## clean copper (100) surface, MoCl5 adsorbed on a full inhibitor layer of butanethiol (bound by BuSH → C4H9S* + ½ H2; 5.9 per nm²), in-plane cell area 1.01 nm², pressure of the gas 10 Pa
transition-state theory on r2SCAN+rVV10 results
remark: not checked against measurements; each molecule is taken to wait as the bound ion; the adsorbed precursor is ionized, so this holds only at about one per cell; with estimated vibrations
lg θeq for molecular adsorption at 400 °C, with no reactions considered: -3.1

## clean TiN(100) surface, MoCl5 adsorbed on a full inhibitor layer of pentanenitrile (bound by BuCN → C5H8N* + ½ H2; 2.8 per nm²), in-plane cell area 1.78 nm², pressure of the gas 10 Pa
transition-state theory on r2SCAN+rVV10 results
remark: not checked against measurements; with estimated vibrations
lg θeq for molecular adsorption at 400 °C, with no reactions considered: 0.0

## amorphous SiO2 with 4.1 OH/nm², MoO2Cl2 adsorbed on a full inhibitor layer of octylphosphonic acid (bound by OctPO3H2 + OH* → PC8H18O3* + H2O; 4.1 per nm²), in-plane cell area 1.45 nm², pressure of the gas 10 Pa
transition-state theory on ωB97M-V//r2SCAN+rVV10 results
remark: not checked against measurements; one patch of a glass that a learned potential made; the slab has a lower form; with estimated vibrations
lg θeq for molecular adsorption at 400 °C, with no reactions considered: -9.2

## bare W(110), tetrakis(tert-butoxo)hafnium adsorbed on a full inhibitor layer of butanethiol (bound by BuSH → C4H9S* + ½ H2; 6.1 per nm²), 1.48 nm² cell, gas at 10 Pa
transition-state theory on optB88-vdW//r2SCAN+rVV10 results
remark: not checked against measurements; with estimated vibrations
lg θeq for molecular adsorption at 250 °C, with no reactions considered: -9.0

## β-Si3N4(0001) surface terminated with 6.0 Si-H and 6.0 NH groups per nm², bis(ethylcyclopentadienyl)ruthenium adsorbed, in-plane cell area 1.50 nm², pressure of the gas 10 Pa
transition-state theory on ωB97M-V//r2SCAN+rVV10 results
remark: not checked against measurements
lg θeq for molecular adsorption at 250 °C, with no reactions considered: -5.7

## aminated monoclinic HfO2(001) with 3.8 × 10¹⁴ cm⁻² bridging NH2 and 3.8 × 10¹⁴ cm⁻² bridging OH, RuO4 adsorbed, in-plane cell area 1.06 nm², pressure of the gas 10 Pa
transition-state theory on HSE06-D3(BJ)//r2SCAN+rVV10 results
remark: not checked against measurements; includes a rearrangement of the surface; the slab has a lower form
lg θeq for molecular adsorption at 250 °C, with no reactions considered: -8.4

## hydroxylated hexagonal La2O3(0001), with 10.0 OH per nm², HfCl4 adsorbed on a full inhibitor layer of butanethiol (bound by BuSH + OH* → C4H9S* + H2O; 5.8 per nm²), 1.20 nm² cell, gas at 10 Pa
transition-state theory on r2SCAN+rVV10 results
remark: not checked against measurements; the slab has a lower form; the surface has many forms, and lower ones may exist; with estimated vibrations
lg θeq for molecular adsorption at 250 °C, with no reactions considered: -10.1

## amorphous WO3 with 4.1 OH/nm² (native-oxide model for W) after O-H* + MoOF4 → O-MoOF3* + HF, H2 adsorbed, in-plane cell area 1.46 nm², pressure of the gas 10 Pa
transition-state theory on rev-vdW-DF2//r2SCAN+rVV10 results
remark: not checked against measurements; one patch of a glass that a learned potential made; the precursor's own reaction is doubtful
lg θeq for molecular adsorption at 250 °C, with no reactions considered: -6.5

## O-precovered Ru(0001) (θ = 0.25 ML, hcp hollows, 2×2 structure), tricarbonyl(trimethylenemethane)ruthenium adsorbed on a full inhibitor layer of (dimethylamino)trimethylsilane (bound by SiMe3(NMe2) → SiC3H9* + C2H6N*; 1.1 per nm²), in-plane cell area 1.76 nm², pressure of the gas 10 Pa
transition-state theory on rev-vdW-DF2//r2SCAN+rVV10 results
remark: not checked against measurements; the inhibitors move aside, over an unknown barrier; with estimated vibrations
lg θeq for molecular adsorption at 250 °C, with no reactions considered: -1.7

## bare cubic TaN(100), distorted, 3-hexyne adsorbed, 1.54 nm² cell, gas at 10 Pa
transition-state theory on rev-vdW-DF2//r2SCAN+rVV10 results
remark: not checked against measurements; a structure isn't fully relaxed; its electronic state is in doubt; the ideal slab's distortion is peculiar to this cell
lg θeq for molecular adsorption at 250 °C, with no reactions considered: 0.0

## clean molybdenum (110) surface, MoF6 adsorbed on a full inhibitor layer of trimethoxy(propyl)silane (bound by Si(nPr)(OMe)3 → SiC5H13O2* + CH2O* + ½ H2; 2.0 per nm²), less one molecule per cell,, in-plane cell area 1.54 nm², pressure of the gas 10 Pa
transition-state theory on optB88-vdW//r2SCAN+rVV10 results
remark: not checked against measurements; the reference layer relaxed to a lower form; with estimated vibrations
lg θeq for molecular adsorption at 400 °C, with no reactions considered: 0.0

## hydroxylated rutile SnO2(110) carrying 4.7 terminal OH per nm² and 4.7 bridging OH per nm², tricarbonyl(2,3-dimethylbutadiene)ruthenium adsorbed, in-plane cell area 1.29 nm², pressure of the gas 10 Pa
transition-state theory on rev-vdW-DF2//r2SCAN+rVV10 results
remark: not checked against measurements; sensitive to the slab's thickness
lg θeq for molecular adsorption at 250 °C, with no reactions considered: -9.5